Calculated properties

Formula	Symmetry	System	Method	Result
TiNb2WAl12	Cmm2	neutral Al vacancy (next to 8 Al, 3 Nb and 1 W), 48-atom cell	hybrid DFT (HSE06)	density of states within about 0.4 eV of the Fermi energy 0.220 states/eV per atom
SnFBr	P21/m	-	r²SCAN+rVV10	lattice parameter a 6.188 Å; unit-cell edge length b 4.343 Å; unit cell dimension c 6.358 Å